Task: estimate the DFT-r2SCAN result for ScTiCu₄ZnAl in No. 123.
Answer: V/N 13.8 Å³/atom

Task: estimate the DFT-r2SCAN result for Sc₆RuPd in No. 139.
Answer: magnetization M 0.45 μ_B/atom

Task: estimate the DFT-r2SCAN result for Sc₂Mn₂Zn₁₅ in No. 166.
Answer: Sc 3d orbital occupancy per atom 2.3, centre of gravity of the occupied Sc 3d states with respect to the Fermi energy -1.53 eV, Mn 3d orbital occupancy per atom 5.7, centre of gravity of the occupied Mn 3d states with respect to the Fermi energy -3.32 eV, Zn 3d orbital occupancy per atom 10 and centre of gravity of the occupied Zn 3d states with respect to the Fermi energy -7.80 eV

Task: estimate the DFT-r2SCAN result for barium gadolinium fluoride in No. 15.
Answer: VBM offset between the two spin channels 0.34 eV and fully spin-polarised energy range at the bottom of the conduction band 1.21 eV